Task: estimate the DFT-HSE06 result for NbPtAl2 (P4/mmm, #123) (uniaxially strained by +1.5% along [001]).
Answer: DOS within ~0.2 eV of EF 0.338 states/eV per atom and mean Fermi velocity ⟨vF⟩ 5.457 10⁵ m/s